First-principles data

InI (space group Fm3̄m, No. 225) was studied in r²SCAN, where its K0 equals 16 GPa.
Within band alignment in G0W0 (on r2SCAN's bands), the (112) surface of LiGaGeO4 (space group P4122) is found to have a G0W0 ionization potential of 9.12 eV and an EA (G0W0, most stable surface) of 3.34 eV.